Computed values

formula  symmetry  theory  lowest zone-centre optic mode frequency (negative when imaginary) [cm⁻¹]  relative permittivity ε$_r$ (electronic contribution, averaged over directions)  static refractive index n(0) averaged over directions  extraordinary minus ordinary refractive index
rhombohedral CoLaH$_6$  #166  DFT (LDA)  107.0  8.755  2.959  0.050